We ran r2SCAN on a learned potential's geometries on an extra F atom in amorphous W36Si14N50 (mean over cells) (remark: a learned potential made the glass; too high, as those sites weren't relaxed in DFT) and found that its median energy of its other sites above the most stable is 3.40 eV.